crystal; space group; system; functional; remark; surface energy per unit area [J/m²]
Ti2NbMoC4; R-3m, rhombohedral; (11-20) surface, film thickness 4.6 Å; DFT-HSE06; doubtful: it includes the strain energy of another functional's geometry; 3.6
Pb4SnS5; C2/m, monoclinic; (1 0 0) surface, film thickness 12.0 Å; DFT-r2SCAN; -; 0.3
Nb2Rh; I4/mcm, tetragonal; (1 0 1) surface, film thickness 10.0 Å; PET-MAD-S 1.6 (machine-learned potential); -; 2.4
Pt3Cu2; P-3m1; (10-10) surface, 7.0 Å film; MEAM (force field); -; 1.9
InAl4As3Sb2; Cm, monoclinic; (0 1 0) surface, film thickness 6.3 Å; DFT-HSE06; -; 0.7
Cu2P; P4/nmm, tetragonal; (1 0 0) surface, film thickness 10.9 Å; DFT-r2SCAN; -; 0.8
Fe2Pt3; Fdd2, orthorhombic; (0 1 0) surface, film thickness 12.9 Å; DFT-HSE06; doubtful: it includes the strain energy of another functional's geometry; 1.7
Nb8In; I4/mmm, tetragonal; (1 1 0) surface, film thickness 6.9 Å; DFT-HSE06; doubtful: it includes the strain energy of another functional's geometry; 2.7